formula & space group & method & volume per atom [Å³ per atom] \\
\hline
ZrVCl6 & P-31c & r2SCAN+U+rVV10 & 25 \\